LDA predicts that NiAs-type BiNi [#194] has a density of states within about 0.4 eV of the Fermi level of 0.663 states/eV per atom.
r²SCAN gives a substitutional Pb impurity at the Al site in H-phase AlTi2N (on 1 of 8 sublattice sites) a density of states within about 0.4 eV of the Fermi level of 0.436 states/eV per atom.
r²SCAN predicts that ordered Hf0.6Zr0.4N [#12] has a density of states within about 0.4 eV of the Fermi level of 0.313 states/eV per atom.
GGA-PBE gives a substitutional N impurity at the O site (next to 2 Ru and 1 Ti) in RuTiO4 [#65] (with 12.5% nitrogen) a density of states within about 0.4 eV of the Fermi level of 0.304 states/eV per atom.
WC gives Cu on a lattice site in Pd (with 3.7% copper) (remark: doubtful) a density of states within about 0.4 eV of the Fermi level of 1.530 states/eV per atom.
GGA-PBEsol predicts that neutral Ti on the Ta site in TaTiSi4 [#22] (cell size N_atoms = 36) has a density of states within about 0.4 eV of the Fermi level of 0.274 states/eV per atom.
LDA predicts that WMo2CrN4 [P-3m1] has a density of states within about 0.4 eV of the Fermi level of 0.480 states/eV per atom.
LDA gives Sc substituting for Nb in NbSiC2 [P63mc] (1 in 8) a density of states within about 0.4 eV of the Fermi level of 0.361 states/eV per atom.
RPBE predicts that GeSi4C [P3m1] has a density of states within about 0.4 eV of the Fermi level of 0.099 states/eV per atom.
r²SCAN gives a substitutional Si impurity at the P site in B3N2P [#156] (on 1 of 4 sublattice sites) a density of states within about 0.4 eV of the Fermi level of 0.057 states/eV per atom.
GGA-PBEsol predicts that a neutral vacant Ti site (site 2 of 3) in Ru6NbTi5 [#139] (cell size N_atoms = 24) (remark: doubtful) has a density of states within about 0.4 eV of the Fermi level of 0.372 states/eV per atom.
GGA-PBE gives Ir substituting for Co in CsCl-type CoSi [Pm-3m] (1 in 16) a density of states within about 0.4 eV of the Fermi level of 0.662 states/eV per atom, a spin polarisation near the Fermi level of -34.41 %, a net spin moment of the cell of 8.576 μB and a largest spin moment on one atom of 0.667 μB.
r²SCAN gives CuTe2 [Pa-3] a density of states within about 0.4 eV of the Fermi level of 0.607 states/eV per atom.
GGA-PBEsol predicts that A15 SnNb3 [#223] has a density of states within about 0.4 eV of the Fermi level of 1.168 states/eV per atom and a highest zone-centre vibration of the computed cell of 207.6 cm⁻¹.
r²SCAN gives ordered Li9Si2.5Ge1.5 [#156] a density of states within about 0.4 eV of the Fermi level of 0.194 states/eV per atom.
r²SCAN+rVV10 gives a substitutional As impurity at the Se site (site 3 of 6) in WNbSSe3 [#156] (with 4.17% arsenic) (remark: doubtful: the cells may differ in a second way, such as a distortion that only some of them made, so their differences needn't come from the stated change) a density of states within about 0.4 eV of the Fermi level of 0.453 states/eV per atom.
GGA-PBE gives neutral Mg on the Li site in Pt4MgLi [#174] (cell size N_atoms = 36) a density of states within about 0.4 eV of the Fermi level of 0.510 states/eV per atom.
r²SCAN+D3(BJ) gives a neutral vacant Cd site (11-fold site) in gamma-brass Cd8Au5 (cell size N_atoms = 26) (remark: doubtful) a density of states within about 0.4 eV of the Fermi level of 0.293 states/eV per atom.
LDA gives Ni4LaNaSi2 [#187] a density of states within about 0.4 eV of the Fermi level of 0.649 states/eV per atom.
optB86b-vdW predicts that Hf substituting for Y in YAuGe [Cmc21] (1 in 8) has a density of states within about 0.4 eV of the Fermi level of 0.294 states/eV per atom.
GFN1-xTB (tight binding) gives CGe4Si7 [#8] a density of states within about 0.4 eV of the Fermi level of 0.133 states/eV per atom.
GGA-PBE predicts that Pb substituting for In in Ag6InSn [P4/mmm] (1 in 4) (remark: doubtful: the k-mesh, or the interpolation on it, may be too coarse) has a density of states within about 0.4 eV of the Fermi level of 0.257 states/eV per atom.
GGA-PBEsol gives a neutral Ti vacancy in Hf2Ti2C3N [R-3m] (32-atom cell) (remark: doubtful) a density of states within about 0.4 eV of the Fermi level of 0.267 states/eV per atom.
GGA-PBEsol gives neutral Mo on the Ru site in RuMoV2 [#225] (cell size N_atoms = 32) a density of states within about 0.4 eV of the Fermi level of 0.583 states/eV per atom.